Computed values

GLLB-SC run on TlGaSeTe (P4/mbm) finished: calculated bandgap energy = 1.5 eV
r²SCAN run on Cu2NiS3 (P-6m2) finished: density of states N(E) averaged over approximately E_F ± 0.4 eV = 0.479 states/eV per atom, spin polarization P close to the Fermi level = -37.73 %, maximum atom-resolved spin moment = 0.948 μ_B
PBE run on Ga3Zn (Pm-3m) finished: density of states N(E) averaged over approximately E_F ± 0.2 eV = 0.330 states/eV per atom, mean Fermi velocity ⟨v_F⟩ = 15.41 10⁵ m/s
PBE+D3(BJ) run on WMoTe4 (P2_1/m), uniaxial strain ε = +1.5% along [100] finished: length of lattice vector a = 6.390 Å, b-axis lattice constant = 3.470 Å, unit-cell edge length c = 13.35 Å, ρ = 8.892 g/cm³, average nearest-neighbor distance = 2.736 Å, minimum first-shell distance around Mo = 2.699 Å
SevenNet-l3i5 (machine-learned potential) run on LiAg2Tl (I4/mmm) (remark: without LO-TO splitting) finished: highest optical phonon frequency at Γ = 257 cm^-1
r²SCAN run on ZrTi3Si2Ge2 (Pm), +1.6% (010) biaxial strain finished: density of states N(E) averaged over approximately E_F ± 0.2 eV = 0.411 states/eV per atom, strain-induced change in total energy = 6.592 meV/atom, average in-plane stress (σ_xx + σ_yy)/2 (tensile > 0) = 4.048 GPa
HSE06@PBE run on defect chalcopyrite CdAl2S4, biaxially strained by +2% in the (110) plane, cell otherwise fixed finished: calculated minimum vertical band gap = 3.858 eV [expt.: unstrained CdAl2S4 (tetragonal, I-4): band gap 4.2 eV (approximate)]
PBE0 run on CuGaHfTiO6 (R3), on the lattice of CuAlHfTiO6 finished: calculated bandgap energy = 3.2 eV